First-principles data

C16H19NO2 [C2] | r2SCAN+rVV10 | N 2p orbital occupancy per atom 3.9 | centroid of the occupied N 2p PDOS (E_VBM = 0) -6.87 eV